Calculated properties

HSE06 gives BaCdPb [P63/mmc] a bulk modulus of 28 GPa.
PET-OMat-S+D3(BJ) (machine-learned potential) predicts that ZnSiN2 [R-3m] has a bulk modulus of 258 GPa.